## GeCl3 (R-3)
PBEsol0 results
remark: doubtful: the result may owe much to the strain of another method's geometry
reflectance at 589 nm: 7.186 %
refractive index at 589 nm: 1.732
refractive index at 193 nm: 1.833
extinction coefficient at 193 nm: 0.200

## BiSr2AsO2Te3 (Cm)
SevenNet-l3i5 (machine-learned potential) results
bulk modulus: 23 GPa